Simulation summary

compound, symmetry, case, functional, remark, Zn 2p XPS chemical shift relative to the defect-free host [eV], initial-state term of ΔE_B(Zn 2p) (defective minus perfect crystal) [eV], screening contribution to the Zn 2p binding-energy shift with respect to the pristine crystal [eV]
IGZO (InGaZnO4), #10, "O interstitial, Ga and Zn ordered in rows, charge -2, atom: Zn with 6 O at 2.01 to 2.38 Å, 2.1 Å from the defect", r2SCAN ΔSCF, "such values missed their lab check, which had only other elements", -0.93, -0.99, 0.06